| Crystal | System | Method | Remark | Result |
|---|---|---|---|---|
| interfacial S in the Cu(111)/N-TiN(111) coincidence interface (N-terminated TiN) | A = 0.66 nm² per solute, coincidence lattice of 4:3 surface meshes, azimuthal rotation 30°, TiN strained by -2.4% and -2.4% | DFT-PBEsol | not checked against measurements; an idealized interface, with no sites tried inside the TiN | E_seg at the most favorable segregation site, relative to a substitutional site in bulk Cu (negative if bound) -0.02 eV |
| Re (single atom) / pristine free-standing graphene | - | r2SCAN+rVV10 | not checked against measurements; assumes that the spin changes freely | trans-sheet penetration energy barrier measured from the as-landed position 5.70 eV |
| clean beta-phase Mo₂N(001) substrate after CO adsorption | intact molecule, surface coverage 0.69 nm^-2 | r2SCAN+rVV10 | the surface is metastable, as it has a lower form | Q_Bader(adsorbate), net -1.15 e; Δφ upon adsorption 0.24 eV |
| the gas-phase reaction [BH2(NEtMe)]2 → 2 BH2(NEtMe) | - | a collision-limit estimate on ωB97M-V//PBE0-D3(BJ) | not checked against measurements | log10 of an upper bound on the high-pressure rate constant in s⁻¹ at 200 °C 12.1 |